{"compound": "alpha-Al2O3", "space_group": "R-3c", "system": "N on O's site next to Si on Al's site, charge 0", "method": "r2SCAN meta-GGA", "remark": "such values missed their lab check", "O 1s XPS binding energy shift from the pristine host (initial-state approximation, one atom 2.1 Å away from the defect center) [eV]": 0.28, "initial-state O 1s core-level binding-energy shift relative to the perfect crystal (single atom 2.2 Å from the defect center, lower value of the 2 inequivalent sites at that distance) [eV]": 0.37, "O 1s BE(defective) − BE(pristine), initial state only, 2-atom mean for the higher-valued of 2 kinds of site at 2.2 Å from the defect centre [eV]": 0.51, "initial-state O 1s core-level binding-energy shift relative to the perfect crystal (single atom 2.8 Å from the defect center, lower value of the 2 inequivalent sites at that distance) [eV]": -0.27, "initial-state ΔEB(O 1s) w.r.t. perfect crystal (one atom at r = 2.8 Å from defect center, higher-valued of 2 site types at this r) [eV]": 0.37, "initial-state O 1s core-level binding-energy shift relative to the perfect crystal, averaged over 2 atoms 3.0 Å from the defect center [eV]": -0.11}
{"compound": "bare Mo(110)", "system": "reaction HfCl4 → HfCl3* + Cl* at a full inhibitor layer of butanal (bound by butanal → C4H7O* + ½ H2; 5.9 per nm²), 1.54 nm² cell, gas at 10 Pa", "method": "transition-state theory on optB88-vdW//r2SCAN+rVV10", "remark": "not checked against measurements; from a constrained structure, not a true saddle; includes a rearrangement of the surface; the top may be a constrained point on the way into the layer; with estimated vibrations", "activation energy for reaction out of the adsorbed state from the Arrhenius equation at 250 °C [eV]": 1.02, "decadic logarithm of the rate coefficient in s⁻¹ for reaction out of the adsorbed state at 250 °C": 3.0, "log10 of forward reaction events per site per second at 250 °C, disregarding the reverse reaction": -4.7}
{"compound": "interstitial O in amorphous In-Zn oxide (In:Zn = 5:1)", "system": "at a site where it rests at charge 0 as a peroxide ion, with O bonded to Zn at 1.95 Å, In at 2.36 Å, and O bonded to Zn at 2.12 Å, In at 2.15 Å", "method": "r2SCAN meta-GGA", "remark": "a learned potential made the glass; not checked against measurements, and a related check on crystals missed; a single hole may be bound too weakly; one site in one model", "(0/1-) thermodynamic transition level below the conduction band edge [eV]": 0.03, "(1-/2-) thermodynamic transition level below the conduction band edge [eV]": 0.50, "(0/1-) thermodynamic transition level above the valence band edge [eV]": 0.87, "(1-/2-) thermodynamic transition level above the valence band edge [eV]": 0.39}
{"compound": "Ta impurity in the Σ7 (0001) twist GB of hcp Ru", "system": "solute coverage of one atom per 1.33 nm²", "method": "r2SCAN meta-GGA", "remark": "not checked against measurements", "solute energy at the fracture surface, left in place after cleavage, relative to substitutional solution in bulk Ru (negative = segregates) [eV]": -0.36}
{"compound": "4H-SiC", "system": "Si-on-C antisite defect neighboring O at an interstitial site, 4H polytype, charge +2, C1 symmetry, atom: the defect's Si, with 1 O, 2 C and 3 Si as neighbours", "method": "r2SCAN meta-GGA", "maximum eigenvalue of the atom's 3×3 on-site Hessian block (all other atoms frozen) [eV/Å²]": 33.2, "self-force constant along the middle principal axis with the rest of the lattice frozen [eV/Å²]": 26.0, "on-site force constant along the softest direction (all other atoms fixed) [eV/Å²]": 11.5}
{"compound": "polar o-Hf0.5Zr0.5O2 with 6.25% of the cations replaced by Sm and 1.56% of the O sites left vacant as compensation", "system": "zero stress, single Hf15Zr15Sm2O63 SQS, single domain, axis 1 ∥ long axis, axis 3 ∥ P (fluorite reference)", "method": "r2SCAN+rVV10", "remark": "not checked against measurements", "piezoelectric tensor component d33 [pm/V]": -2.8, "piezoelectric tensor component d31 [pm/V]": -1.9, "piezoelectric tensor component d32 [pm/V]": -2.9, "piezoelectric tensor component d15 [pm/V]": -2.7, "piezoelectric tensor component d24 [pm/V]": 7.5, "effective piezoelectric coefficient d33,f of a clamped film along c [pm/V]": -4.37}
{"compound": "the aqueous cleavage of the W-O bond of WO2(OH)-OWO2OH (a cluster model of WO3) by H2SO4", "system": "3 further explicit waters, etchant at 1 mol/L, its parts already together, a path on which the metal first binds the new group", "method": "r2SCAN-D4/SMD//B3LYP-D4", "remark": "this method missed its lab check; the change with temperature is unreliable; a lower path may exist; the metal has fewer neighbors than in many solids, so may react far more easily than its film; the metal may hold too few waters; ωB97M-V's barriers on metals are below measured ones; forms with a further bridge, which can be much lower, were left out", "log10 k (Eyring, per bond, k in s⁻¹, 80 °C, 1 M preassociated etchant)": 6.7, "log10 k (Eyring, per bond, k in s⁻¹, 160 °C, 1 M preassociated etchant)": 7.8}
{"compound": "hydrogenated amorphous silicon carbonitride (SiCN:H) with 39% H (modelled as Si36N22C28H54)", "system": "reaction Si-CH3 + HF → Si-F + CH4 of one molecule with one Si-CH3 bond, at one 1.85 Å bond picked for a low product, with the attacked Si bonded to 2 N and 2 C, and the leaving C to 3 H and 1 Si at angles of 108°, 110° and 114° to the bond", "method": "r2SCAN+rVV10", "remark": "this method missed its lab check on reaction energies; the glass is a bond-switching model", "G(products) − G(reactants) at 25 °C with the by-product in the gas phase and each gas at 1 bar [eV]": -2.23, "G(products) − G(reactants) at 400 °C with the by-product in the gas phase and each gas at 1 bar [eV]": -2.24, "G(products) − G(reactants) at 900 °C with the by-product in the gas phase and each gas at 1 bar [eV]": -2.23}
{"compound": "wz-Al0.75Sc0.25N with a cation-site Ga concentration of 8.33%", "system": "uniform switching path through layered-hexagonal, (0001) film, ε_biax = +1%, one quasirandom Al32Sc12Ga4N48 cell", "method": "DFT-LDA", "remark": "not checked against measurements", "polarization switching barrier [meV per formula unit]": 200.1, "energy difference between the reversed and initial states at fixed dopant positions [meV per formula unit]": 4.5}
{"compound": "CCHCCHC/Co(0001) adsorption system", "method": "rev-vdW-DF2", "remark": "this method missed its lab check", "E_f (vs. CH4(g), H2(g)) [eV]": 6.14}
{"compound": "V + Re system (two neutral atoms in free space)", "system": "Φ = V/VC, with VC the bare-nucleus Coulomb repulsion, lowest electronic state found", "method": "scalar-relativistic r2SCAN", "remark": "not checked against measurements", "ratio of the interatomic potential to the unscreened nuclear Coulomb repulsion at 0.3 Å": 0.116, "ratio of the interatomic potential to the unscreened nuclear Coulomb repulsion at 0.35 Å": 0.0902, "ratio of the interatomic potential to the unscreened nuclear Coulomb repulsion at 0.4 Å": 0.0702, "ratio of the interatomic potential to the unscreened nuclear Coulomb repulsion at 0.45 Å": 0.0551, "ratio of the interatomic potential to the unscreened nuclear Coulomb repulsion at 0.5 Å": 0.0439, "ratio of the interatomic potential to the unscreened nuclear Coulomb repulsion at 0.6 Å": 0.0286}
{"compound": "(110) face of bare tungsten", "system": "ordered monolayer of the carboxylic acid C13H26O2 (R-COOH → RCOO* + ½ H2, R = dodecyl)", "method": "optB88-vdW on rev-vdW-DF2 geometries", "remark": "this kind of calculation missed its lab check; at one density or more, a carboxylate has bent over, and binds through its carbon too; at one density or more, a packing with broken molecules is lower, so the layer may not last", "grafting density σ with minimum energy per molecule (σ = 3.54, 4.04 or 4.72) [molecules/nm²]": 3.54}